Compound; Case; Theory; Remark; Piezoelectric coefficient e33 [C/m2]; Piezoelectric coefficient e31 [C/m2]; Piezoelectric coefficient e15 [C/m2]; Effective piezoelectric stress coefficient e31,f of a clamped film [C/m2]
wurtzite GaN with 50% Sc on the cation sublattice; single-domain, fully relaxed Ga24Sc24N48 supercell, one special quasi-random structure; r2SCAN meta-GGA; not checked against measurements; 2.53; -0.57; -0.17; -2.62
calcium- and hafnium-codoped wurtzite AlN, with 25% and 25% of cation sites occupied, respectively; single-domain, fully relaxed Al24Ca12Hf12N48 supercell, one special quasi-random structure; HSE06 hybrid DFT; not checked against measurements; 2.57; -0.59; -0.26; -2.47